Simulation summary

Crystal; Case; Theory; Remark; Net s spin on the atom (in its PAW sphere) [electrons]; Net p spin on the atom (in its PAW sphere) [electrons]
amorphous Ga-Zn-O with Ga:Zn = 1:5; "O atom (neighbours Zn at 1.89 Å (which has 3 O), Ga at 1.89 Å (3 O), Zn at 2.08 Å (4 O), Zn at 2.10 Å (4 O); 2.57 Å from the defect) at an O vacancy (charge +1; the missing O was bonded to 1 Ga and 2 Zn; nearest metals Ga at 1.8 Å, Zn at 1.9 Å, Zn at 2.6 Å, Zn at 2.8 Å and Zn at 2.9 Å)"; HSE06 on r2SCAN geometries; "a learned potential made the glass; this form is never the stable one in HSE06"; 0.007; 0.044